Computed values

amorphous GeSe, reaction Ge-Ge + NH3 → Ge-NH2 + H-Ge of one molecule with one Ge-Ge bond, at one 2.5 Å bond picked for a low transition state, with the attacked Ge bonded to 4 Ge, and the leaving Ge to 3 Se and 1 Ge at angles of 92°, 93° and 148° to the bond by rev-vdW-DF2 on r²SCAN+rVV10 geometries (remark: barely checked against measurements; a learned potential made the glass; probably about 0.2 eV too low, to judge by coupled cluster on molecules; a higher saddle may lie on the way) => relative TS energy ΔETS (w.r.t. the gas-phase reactant and guest-free glass) 1.43 eV, Ea (from the molecule's lowest state next to the bond) 0.97 eV
amorphous phase of Zr2Al2O7, reaction Zr-O + H2 → Zr-H + H-O of one molecule with one Zr-O bond, at one representative 2.17 Å Zr–O bond, attacked Zr coordinated by 7 O, leaving O by 1 Al and 2 Zr at 97° and 107° to that bond by r²SCAN+rVV10 (remark: barely checked against measurements; a learned potential made the glass; other bonds change too; probably about 0.2 eV too low, to judge by coupled cluster on molecules; the search is unsure in glasses with a metal; the attacked bond doesn't fully break) => relative TS energy ΔETS (w.r.t. the gas-phase reactant and guest-free glass) 2.27 eV, Ea (from the molecule's lowest state next to the bond) 1.74 eV
fluorosilicate glass (SiOF) with 7% F (modelled as Si36F8O68), reaction Si-O + H2S → Si-SH + H-O of one molecule with one Si-O bond, at one 1.59 Å bond picked as typical, with the attacked Si bonded to 1 F and 3 O, and the leaving O to 2 Si at an angle of 153° to the bond by PBE0-D3(BJ) on r²SCAN+rVV10 geometries (remark: barely checked against measurements; the glass is a bond-switching model; probably about 0.2 eV too low, to judge by coupled cluster on molecules; the attacked bond doesn't fully break) => relative TS energy ΔETS (w.r.t. the gas-phase reactant and guest-free glass) 2.05 eV, Ea (from the molecule's lowest state next to the bond) 2.32 eV
Si(100)-(2×1):Cl with one Cl on each dimer atom, etch step (*Si)2SnCl2 + Cl(g) → (*Si)SnCl3 + *Si• (Cl• breaking the Sn-Si back bond, from the Sn side; once the site has reacted with 1 Cl2; Sn in place of the reacting Si atom), cell area 1.18 nm² by RPBE//r²SCAN+rVV10 (remark: r2SCAN+rVV10 missed its lab check on barriers; a structure isn't fully relaxed; includes the strain of a crowded layer; its electronic state is in doubt; semilocal DFT tends to lower or remove radicals' barriers; without the halogen atom's spin-orbit coupling) => transition state energy with respect to the separated reactants -0.01 eV
amorphous phase of Si2N2O, reaction Si-N + H2S → Si-SH + H-N of one molecule with one Si-N bond, site picked for a low transition state and a low product: 1.87 Å bond, attacked Si coordinated by 1 O and 3 N, leaving N coordinated by 3 Si at 89°, 153° to the bond by PBE0-D3(BJ) on r²SCAN+rVV10 geometries (remark: barely checked against measurements; a learned potential made the glass; probably about 0.2 eV too low, to judge by coupled cluster on molecules; a higher saddle may lie on the way) => relative TS energy ΔETS (w.r.t. the gas-phase reactant and guest-free glass) 1.25 eV, Ea (from the molecule's lowest state next to the bond) 1.08 eV
InN(000-1) with adsorbed H, reaction SiH2(g) + H* → SiH3* (insertion in a surface bond) at a surface N atom, three out of four top-layer atoms carry H, 1.30 nm² simulation cell by RPBE//r²SCAN+rVV10 (remark: not checked against measurements; a higher saddle may lie on the way; a lower path may exist; a structure isn't fully relaxed) => ETS relative to separated reactants 0.48 eV
amorphous phase of Ta3N5, reaction Ta-N + NH3 → Ta-NH2 + H-N of one molecule with one Ta-N bond, lowest among the bonds of this kind examined by rev-vdW-DF2 on r²SCAN+rVV10 geometries (remark: barely checked against measurements; a learned potential made the glass; probably about 0.2 eV too low, to judge by coupled cluster on molecules; the search is unsure in glasses with a metal; the molecule may have easier ways to react; the attacked bond doesn't fully break) => relative TS energy ΔETS (w.r.t. the gas-phase reactant and guest-free glass) 0.54 eV
amorphous phase of Hf2Si2O5N2, reaction Hf-O + H2 → Hf-H + H-O of one molecule with one Hf-O bond, at one 1.96 Å bond picked for a low transition state, with the attacked Hf bonded to 4 O and 2 N, and the leaving O to 1 Si and 1 Hf at an angle of 131° to the bond by rev-vdW-DF2 on r²SCAN+rVV10 geometries (remark: barely checked against measurements; a learned potential made the glass; probably about 0.2 eV too low, to judge by coupled cluster on molecules; the search is unsure in glasses with a metal; the attacked bond doesn't fully break) => relative TS energy ΔETS (w.r.t. the gas-phase reactant and guest-free glass) 1.08 eV, Ea (from the molecule's lowest state next to the bond) 0.73 eV